Calculated properties

crystal	space group	system	functional	remark	result
2H-tungsten(IV) telluride	-	positive charge carriers (holes)	HSE06 with spin–orbit coupling	-	highest power factor over relaxation time (300 K) 6.7 ×10¹⁰ W/(m K² s); highest power factor over relaxation time (600 K) 15 ×10¹⁰ W/(m K² s); highest power factor over relaxation time (900 K) 24 ×10¹⁰ W/(m K² s)
hexagonal PrP₃O₉·3H₂O	P-6	-	DFT (r2SCAN)	-	elastic constant (C11) 67.0 GPa; elastic constant (C12) 8.3 GPa; elastic constant (C13) 41.2 GPa; elastic constant (C33) 149 GPa; elastic constant (C44) 11.1 GPa
CuCrGeS4	Imma	-	DFT (r2SCAN)	-	mean phonon frequency (Cu) 131 cm-1; mean phonon frequency (Cr) 243 cm-1; mean phonon frequency (Ge) 167 cm-1; mean phonon frequency (S) 278 cm-1
monoclinic KOH·H₂O	P2₁/c	-	DFT (r2SCAN)	-	highest polar longitudinal frequency 3683 cm-1
orthorhombic SrErCuS₃	Cmcm	positive charge carriers (holes)	hybrid DFT (HSE06)	-	Seebeck coefficient at 300 K (doping 1e+18 per cm³) 558 μV/K; Seebeck coefficient at 300 K (doping 1e+19 per cm³) 361 μV/K; Seebeck coefficient at 300 K (doping 1e+20 per cm³) 176 μV/K; Seebeck coefficient at 300 K (doping 1e+21 per cm³) 60 μV/K
MgHfWO6	P42nm	at 300 K	DFT (r2SCAN)	-	frequency below which heat is carried (50%) 65 cm-1; frequency below which heat is carried (90%) 186 cm-1
BaAg2SiSeS3	P1	-	DFT (r2SCAN)	signs depend on the cell's orientation	Pockels coefficient (r43) 3.57 pm/V; Pockels coefficient (r53) 3.28 pm/V; Pockels coefficient (r11) -2.49 pm/V; Pockels coefficient (r22) -1.82 pm/V; Pockels coefficient (r62) 1.76 pm/V; Pockels coefficient (r32) 1.47 pm/V
orthorhombic Zn₃Ti₂O₇	Cmc2₁	at 300 K	DFT (r2SCAN)	-	median free path (heat carriers) 17 nm; median speed (heat carriers) 3.1 km/s; median lifetime (heat carriers) 6.2 ps
trigonal Mg₄CdSe₅	P3m1	-	r2SCAN+rVV10	-	mean on site force constant (Mg) 98 N/m; mean on site force constant (Cd) 96 N/m; mean on site force constant (Se) 112 N/m
Chevrel-phase Mo₃S₄	-	at 300 K	DFT (r2SCAN)	-	lattice thermal conductivity 5.6 W/(m K); isotopically pure lattice thermal conductivity 5.7 W/(m K); lattice thermal conductivity in 100 nm grains 3.5 W/(m K); lattice thermal diffusivity 3.0 mm²/s; isochoric heat capacity 1.88 MJ/(m³ K); heat capacity weighted anharmonic linewidth percent of frequency 0.91
BaP3	P21/c	-	r2SCAN and r2SCAN+rVV10	-	static dielectric constant 15.1
Mn₃Fe₂Ge₃O₁₂ garnet	-	at 300 K	r2SCAN+U	-	frequency below which heat is carried (50%) 76 cm-1; frequency below which heat is carried (90%) 357 cm-1
tetragonal AgIn₅Te₈	P-42m	conduction electrons	r2SCAN with spin–orbit coupling	The undoped crystal's own electrons and holes change the coefficient by 10 μV/K or more up to 10¹⁸ per cm³ at 900 K, and the second set's often at heavier doping and lower temperature too. Those values hang on the gap, and on giving electrons and holes the same relaxation time. r2SCAN usually makes a gap too narrow. HSE06 gives these bands a gap of 0.90 eV	highest power factor over relaxation time (300 K) 7.8 ×10¹⁰ W/(m K² s); highest power factor over relaxation time (600 K) 26 ×10¹⁰ W/(m K² s); highest power factor over relaxation time (900 K) 45 ×10¹⁰ W/(m K² s)
HfTa2	P63/mmc	-	PBEsol with spin–orbit coupling	-	highest phonon energy 28 meV
RbVO(PO4)	P212121	-	r2SCAN+U	-	vibrational free energy (50 K) 81 meV/atom; vibrational free energy (100 K) 79 meV/atom; vibrational free energy (200 K) 68 meV/atom; vibrational free energy (298 K) 49 meV/atom; vibrational free energy (600 K) -40 meV/atom; vibrational free energy (1000 K) -210 meV/atom
monoclinic BaMo₂O₄(PO₄)₂	P2₁/c	conduction electrons	HSE06 with spin–orbit coupling	The electrons are so heavy that they may hop rather than move in bands, which the calculation assumes	Seebeck coefficient at 300 K (doping 1e+18 per cm³) -756 μV/K; Seebeck coefficient at 300 K (doping 1e+19 per cm³) -558 μV/K; Seebeck coefficient at 300 K (doping 1e+20 per cm³) -359 μV/K; Seebeck coefficient at 300 K (doping 1e+21 per cm³) -161 μV/K
rock salt scandium(III) nitride	Fm-3m	positive charge carriers (holes)	r2SCAN with spin–orbit coupling	The undoped crystal's own electrons and holes change the coefficient by 10 μV/K or more up to 10¹⁹ per cm³ at 600 K and up to 10²⁰ at 900 K, and the second set's often at heavier doping and lower temperature too. Those values, of which some even have their sign reversed, hang on the gap, and on giving electrons and holes the same relaxation time. r2SCAN usually makes a gap too narrow. HSE06 gives these bands a gap of 0.91 eV	highest power factor over relaxation time (300 K) 9.5 ×10¹⁰ W/(m K² s); highest power factor over relaxation time (600 K) 27 ×10¹⁰ W/(m K² s); highest power factor over relaxation time (900 K) 49 ×10¹⁰ W/(m K² s)
La3BiTe3	R-3	-	r2SCAN with spin–orbit coupling	The undoped crystal's own electrons and holes change the coefficient by 10 μV/K or more up to 10¹⁹ per cm³ at 600 K and up to 10²⁰ at 900 K, and the second set's often at heavier doping and lower temperature too. Those values, of which some even have their sign reversed, hang on the gap, and on giving electrons and holes the same relaxation time. r2SCAN usually makes a gap too narrow. HSE06 gives these bands a gap of 0.49 eV	undoped carriers of each sign (300 K) 1.6e+16 per cm³; undoped carriers of each sign (600 K) 2.1e+18 per cm³; undoped carriers of each sign (900 K) 1.7e+19 per cm³
rhombohedral tetraboron carbide	-	at 600 K	DFT (r2SCAN)	-	median free path (heat carriers) 75 nm; median speed (heat carriers) 7.9 km/s; median lifetime (heat carriers) 8.4 ps
monoclinic AuSbTe	C2/c	at 300 K	r2SCAN+rVV10	-	median speed (heat carriers along the best direction) 1.1 km/s; median lifetime (heat carriers along the best direction) 25 ps
monoclinic CuCr(PO₄)₂	P2₁/m	at 600 K	r2SCAN+U	-	lattice thermal conductivity 3.9 W/(m K); isotopically pure lattice thermal conductivity 3.9 W/(m K); lattice thermal conductivity in 100 nm grains 3.0 W/(m K); lattice thermal diffusivity 1.1 mm²/s; isochoric heat capacity 3.40 MJ/(m³ K); heat capacity weighted anharmonic linewidth percent of frequency 3.1
tetragonal LaCo₂As₂	I4/mmm	-	DFT (PBEsol)	-	plasma energy (carriers by spin, majority) 3.1 eV; states at Fermi level (carriers by spin, majority) 0.27 per eV per atom; electron phonon coupling lambda (carriers by spin, majority) 0.45; transport electron phonon coupling (carriers by spin, majority) 0.42; plasma energy (carriers by spin, minority) 2.2 eV; states at Fermi level (carriers by spin, minority) 0.27 per eV per atom
orthorhombic V₂SiO₅	Fddd	at 300 K	r2SCAN+U	-	median free path (heat carriers) 19 nm; median speed (heat carriers) 4.0 km/s; median lifetime (heat carriers) 4.5 ps
orthorhombic CsCeCuS₃	Cmcm	-	r2SCAN+rVV10	-	volume 26.3 Å³ per atom